Crystal & Symmetry & Functional & Result \\
\hline
BaHf6Ta2Sb4S24 & C2/m & r²SCAN & particle elongation (Gibbs–Wulff construction) 1.02; Wulff shape flatness 3.98; percentage of total facet area from the dominant form in the equilibrium morphology 59 %; average surface energy of the equilibrium crystal shape 0.20 J/m^2; formation energy E$_f$ of 5 nm NPs -1.214 eV per atom \\
CsSn7Se8S6 & R-3 & r2SCAN+rVV10 & particle elongation (Gibbs–Wulff construction) 1; Wulff shape flatness 3.25; percentage of total facet area from the dominant form in the equilibrium morphology 57 %; average surface energy of the equilibrium crystal shape 0.21 J/m^2 \\
NaTa$_4$Ni$_{20}$Cu$_4$Te$_4$ & I4/mmm, #139 & r2SCAN+rVV10 & particle elongation (Gibbs–Wulff construction) 1; Wulff shape flatness 6.62; percentage of total facet area from the dominant form in the equilibrium morphology 78 %; average surface energy of the equilibrium crystal shape 0.65 J/m^2; formation energy E$_f$ of 5 nm NPs -0.122 eV per atom; sphericity of the Wulff shape 0.54 \\
Y2InN & Cmcm & r²SCAN & particle elongation (Gibbs–Wulff construction) 1.01; Wulff shape flatness 1.04; percentage of total facet area from the dominant form in the equilibrium morphology 39 %; average surface energy of the equilibrium crystal shape 1.12 J/m^2; formation energy E$_f$ of 5 nm NPs -1.035 eV per atom; sphericity of the Wulff shape 0.92 \\